Calculated properties

Crystal  Case  Method  Remark  ¹¹⁵In quadrupole coupling C_Q (eQV_zz/h) [MHz]
low-density amorphous InGaZnO$_4$ (5.53 g/cm³)  In atom (bonded to 6 O; 2.69 Å from the defect) at interstitial H (charge +1; as a hydroxyl; nearest metals Zn at 2.4 Å, Zn at 2.4 Å, Zn at 2.4 Å, Ga at 2.4 Å and In at 2.7 Å)  HSE06 on r2SCAN geometries  such values missed their lab check, which had only other elements; a learned potential made the glass  234